formula & theory & remark & activation enthalpy at 298 K (from separated reactants, singlet path) [kJ/mol] \\
\hline
the gas-phase protolysis In(CH3O)(CH3)2 + CH3OH → In(CH3O)2(CH3) + CH4 & PW6B95-D3(BJ)//ωB97X-D3(BJ) & the same calculation in ωB97M-V missed its lab check on activation energies & 54.8 \\
the gas-phase ligand exchange Pt(MeCp)(CH3)3 + TiCl4 → Pt(MeCp)(CH3)2Cl + Ti(CH3)Cl3 & PBE0-D3(BJ)//ωB97X-D3(BJ) & not checked against measurements & 158.2 \\
the gas-phase addition RuO4 + HF → RuO3(OH)F & PBE0-D3(BJ)//ωB97X-D3(BJ) & not checked against measurements & 100.5 \\
gas-phase protolysis MoH2Cp2 + H2O2 → MoH(OOH)Cp2 + H2 & PW6B95-D3(BJ)//ωB97X-D3(BJ) & the same calculation in ωB97M-V missed its lab check on activation energies & 186.8 \\